Calculated properties

a shorted capacitor of tetragonal (P4mm) PbZr0.5Ti0.5O3 (001) between V(001) electrodes, 16 cation planes thick, ending in (Zr,Ti)O2 below and PbO above, ordered alloy, bcc V strained to fit the film, single domain, polarized toward the top interface
functional: PBEsol on r²SCAN+rVV10 geometries
remark: the same calculation in HSE06 missed its lab check; the electrode is strained by up to 5.3%; a band edge is near the Fermi level in r2SCAN+rVV10, so carriers may spill into the film
electron barrier Φ_e at the interface with negative bound polarization charge: 0.05 eV
Φ_n (P pointing toward the interface): 0.49 eV
Φ_p (P pointing away from the interface): 2.34 eV
φ_Bp at the interface where P points from the film into the electrode: 1.90 eV

alpha-aluminum(III) oxide, vacancy–gallium complex (V_Al–Ga_Al), charge -1, spin 1, about C1 symmetry, nucleus: O with 4 Al at 1.86 to 2.01 Å, 2.5 Å from the atom with the most spin
functional: PBEsol on HSE06 geometries
isotropic hyperfine interaction with the oxygen-17 nucleus: -4.88 MHz
axial component of the ¹⁷O hyperfine tensor, (A∥ − A_iso)/2: -10.3 MHz
Voronoi atomic spin population ρ: 0.127 electrons